{"compound": "CdHgS2", "space_group": "#122", "method": "HSE06 with spin-orbit coupling where it matters, at 300 K", "HSE06 electron DOS mass [m_0]": 0.12}